First-principles data

r2SCAN+rVV10 gives the band of the bend of OH bonded to Si (the higher in wavenumber of 2 such; one mode per cell) at the reacting site after the step O-HfBr3* + H2O → O-HfBr2(OH)* + HBr (earlier: HfBr4 binds at O-H and loses Br as HBr) on α-cristobalite SiO2(101) surface with 4.9 single silanol groups per nm² (supercell cross-section 1.6 nm²) (remark: such values missed their lab check in r2SCAN+rVV10; the product may have lower forms) a harmonic frequency of 1023 cm-1 and a harmonic wavenumber after deuteration (H → D) of 793 cm-1.